Computed values

We ran MACE-MPA-0 (machine-learned potential) on Ag4In2SbSn in No. 25 and found that its lowest optical phonon frequency at Γ (imaginary shown as negative) is 15.78 cm^-1.
When GaInSeTe in No. 187 is calculated with PBE+D3(BJ), the lowest optical phonon frequency at Γ (imaginary shown as negative) is 19.78 cm^-1.
We ran PET-MAD-S 1.6 (machine-learned potential) on NbW5 in No. 65 and found that its lowest optical phonon frequency at Γ (imaginary shown as negative) is 57.82 cm^-1.
As measured, unstrained La2O3 (P-3m1) has an electronic permittivity of 4 (refractive index squared) and a refractive index of 2.03 (at 589 nm). We ran PBE on hexagonal La2O3 in P-3m1 (-2% uniaxial strain along [0001]) and found that its lowest optical phonon frequency at Γ (imaginary shown as negative) is 100.5 cm^-1, its mean electronic dielectric constant ε∞ is 4.790, its n_avg (long-wavelength limit, mean over directions) is 2.189 and its extraordinary minus ordinary refractive index is -0.017.
When CuTi in No. 129 (-4.5% biaxial strain in the (001) plane) is calculated with PET-MAD-S 1.6 (machine-learned potential), the lowest optical phonon frequency at Γ (imaginary shown as negative) is 189.2 cm^-1.
We ran PET-OMAD-S (machine-learned potential) on CGe3 in No. 115 and found that its lowest optical phonon frequency at Γ (imaginary shown as negative) is 117.7 cm^-1.
We ran PBE+D3 on a two-dimensional (2D) nanosheet of CGe (+1.6% uniaxial strain along a shortest lattice vector) and found that its lowest optical phonon frequency at Γ (imaginary shown as negative) is 298.6 cm^-1.
When CuAu-ordered Ga2AsSb in P-4m2 (+1.2% biaxial strain in the (001) plane) is calculated with r²SCAN, the lowest optical phonon frequency at Γ (imaginary shown as negative) is 68.21 cm^-1.
We ran PET-MAD-S 1.6 (machine-learned potential) on GaN2Sc in No. 123 (on the lattice of ScInN2) and found that its lowest optical phonon frequency at Γ (imaginary shown as negative) is -182.2 cm^-1.
When Al2Co5Cu in No. 156 is calculated with PET-OMat-S (machine-learned potential), the lowest optical phonon frequency at Γ (imaginary shown as negative) is 64.16 cm^-1.
When SiTa2 in No. 140 (-1% biaxial strain in the (100) plane) is calculated with MACE-MPA-0 (machine-learned potential), the lowest optical phonon frequency at Γ (imaginary shown as negative) is 89.86 cm^-1.
We ran AM05 on AsLaLi3P in No. 156 and found that its lowest optical phonon frequency at Γ (imaginary shown as negative) is 105.1 cm^-1.
We ran PET-OMat-S (machine-learned potential) on CdCo2MgO4 in No. 156 (remark: not the ground state) and found that its lowest optical phonon frequency at Γ (imaginary shown as negative) is 26.13 cm^-1.
We ran PBE on GeO4Zr in No. 13 and found that its lowest optical phonon frequency at Γ (imaginary shown as negative) is 114.5 cm^-1.
We ran PBE on wurtzite MgTe and found that its lowest optical phonon frequency at Γ (imaginary shown as negative) is 39.32 cm^-1 and its mean electronic dielectric constant ε∞ is 5.481.
When Al2O6ScY in No. 164 is calculated with PBEsol, the lowest optical phonon frequency at Γ (imaginary shown as negative) is 121.2 cm^-1.